DFT results

1. CdZnGe<sub>2</sub>As<sub>4</sub> [I-4, No. 82]: PET-MAD-S 1.6+D3(BJ) (machine-learned potential) K<sub>0</sub> 65 GPa
2. Cd3SSeTe [Cc]: PBEsol K<sub>0</sub> 49 GPa
3. SrCa3Y2O6 [Cm]: MACE-MPA-0 (machine-learned potential) K<sub>0</sub> 95 GPa
4. PtSSe [Cm, No. 8]: r2SCAN+D3(BJ) K<sub>0</sub> 47 GPa
5. Sr<sub>2</sub>Zn<sub>2</sub>In<sub>3</sub>Ga<sub>3</sub> [C2, No. 5]: PBEsol K<sub>0</sub> 50 GPa
6. MgAu4CuAl2 [R-3m]: PBEsol K<sub>0</sub> 134 GPa
7. ZrTaPtGe<sub>2</sub> [Cm, No. 8]: SevenNet-0 (machine-learned potential) K<sub>0</sub> 130 GPa
8. Zn<sub>3</sub>As<sub>2</sub>O<sub>8</sub> [P-1, No. 2]: PBEsol+U K<sub>0</sub> 76 GPa
9. V<sub>3</sub>Cr<sub>4</sub> [R3m, No. 160]: PBEsol K<sub>0</sub> 245 GPa
10. Ag<sub>2</sub>Ga<sub>2</sub>SO<sub>3</sub> [C2, No. 5]: SevenNet-l3i5 (machine-learned potential) K<sub>0</sub> 76 GPa
11. NbFe<sub>3</sub>Ga<sub>2</sub> [P-3m1, No. 164]: PBEsol K<sub>0</sub> 219 GPa
12. FeRu<sub>3</sub>Zn<sub>12</sub> [Amm2, No. 38]: PET-OMat-S (machine-learned potential) K<sub>0</sub> 130 GPa
13. Sr<sub>4</sub>Pd<sub>8</sub>In<sub>3</sub>Ga [Fmm2, No. 42]: PET-OMat-S (machine-learned potential) K<sub>0</sub> 45 GPa
14. RuIrO<sub>4</sub> [I4<sub>1</sub>md, No. 109]: MACE-MPA-0 (machine-learned potential) K<sub>0</sub> 249 GPa
15. SrCaNiZn [R3m, No. 160]: PBEsol K<sub>0</sub> 27 GPa
16. Y<sub>4</sub>Ga<sub>2</sub>Sn<sub>3</sub>Ge [Cm, No. 8]: r2SCAN K<sub>0</sub> 70 GPa
17. A15 Mo<sub>3</sub>Pt [Pm-3n, No. 223]: r2SCAN K<sub>0</sub> 285 GPa
18. Ni<sub>2</sub>Pd<sub>2</sub>Au<sub>3</sub>In<sub>2</sub> [Cm, No. 8]: r2SCAN K<sub>0</sub> 154 GPa
19. Cu8Ti2Pt [C2/m]: PET-OMat-S (machine-learned potential) K<sub>0</sub> 151 GPa
20. IrPdSi<sub>2</sub> [P2<sub>1</sub>/m, No. 11]: r2SCAN K<sub>0</sub> 193 GPa
21. NbAg<sub>3</sub> [Fm-3m, No. 225]: PET-OMAD-S (machine-learned potential) K<sub>0</sub> 141 GPa
22. SrPbScBiO<sub>6</sub> [R3, No. 146]: r2SCAN K<sub>0</sub> 129 GPa
23. Ca<sub>3</sub>Cu<sub>7</sub>MgZn [R3m, No. 160]: r2SCAN K<sub>0</sub> 72 GPa
24. ZnHg<sub>2</sub>S<sub>3</sub> [P1, No. 1]: rVV10 K<sub>0</sub> 32 GPa